First-principles data

Crystal, Space group, Theory, Bulk modulus [GPa]
triclinic Sn15Cd7MoMg8BAs32, "P1, triclinic", r²SCAN+rVV10, 58
cubic Mg3TeO6, "Ia-3, cubic", r2SCAN meta-GGA, 144
monoclinic Ta2Sc3S10, "C2/m, monoclinic", r²SCAN+D4, 39
monoclinic Nb2BiS4, "C2/m, monoclinic", r²SCAN+rVV10, 66
orthorhombic GaRu3As2, "P2_12_12_1, orthorhombic", r²SCAN+rVV10, 162
monoclinic SnCdAg2Se2S2, "Pc, monoclinic", r²SCAN+rVV10, 53
rhombohedral Zn17YCa, "R3m, rhombohedral", r2SCAN meta-GGA, 88
cubic CuNa2SbTe3, "P2_13, cubic", r²SCAN+rVV10, 25
half-Heusler IrNbGe, "F-43m, cubic", r2SCAN meta-GGA, 206
orthorhombic Re7Zr2N14, "Ama2, orthorhombic", r2SCAN meta-GGA, 232
tetragonal ZnPdTi6, "P4mm, tetragonal", r²SCAN+rVV10, 125
cubic PrLa3Si4O5N6, "P2_13, cubic", r2SCAN meta-GGA, 129
tetragonal Ni2CaSi2, "I4/mmm, tetragonal", r2SCAN meta-GGA, 114
triclinic Al2TlKAs4S10, "P1, triclinic", r2SCAN meta-GGA, 19
monoclinic TiHf2O6, "C2/c, monoclinic", r²SCAN+U, 242
orthorhombic Al20Ga3Nb5Hf2, "Cmmm, orthorhombic", r2SCAN meta-GGA, 128